Computed values

niobium-doped WS2 with a dopant concentration of 10^20.27 cm⁻³, grown at 900 °C and anion share 0.4 by HSE06 defect energies with mass action => log₁₀ of the hole density in cm⁻³ 19.54, log₁₀(solubility/cm⁻³) 20.32, solute supersaturation Δμ -0.0786 eV
Rh2HfSn [Fm-3m] by DFT-r2SCAN => average volume per atom 16.8 A^3/atom
Pb2Ti7SnO20(0 1 0) surface [Cmm2], against: ZnO by band alignment (HSE06, as a correction to r2SCAN+rVV10) => barrier height for electron injection from ZnO (HSE06) -1.20 eV, HSE06 valence band offset (hole barrier) from ZnO 1.16 eV, HSE06 limiting barrier height for carriers from ZnO -1.20 eV
ZrIr2Si2 [P4/nmm] by DFT-r2SCAN => energy above the convex hull of competing phases 11 meV atom⁻¹, D(EF) 0.55 per eV per atom
Cu4TiS4(0 0 1) surface [I-42m] by r2SCAN+rVV10 => IE (semilocal DFT) 6.22 eV, χ (semilocal DFT) 4.63 eV
Pd/Pt/Au(111), 200 °C by PBE => d-band centre position Ed -1.68 eV, energy change of the most favourable swap with the second atomic layer -0.07 eV, ν(M–CO) of atop CO 482 cm^-1, desorption temperature 630 K
HfO2: monoclinic HfO2 with 2 F and 1 Ti added, and 1 Hf and 1 O removed, structure faf289 by DFT-r2SCAN => total energy change from the initial state -0.22 eV
CaNi2Si2(1 0 3) surface [I4/mmm], no spin by DFT-r2SCAN => electron work function 3.84 eV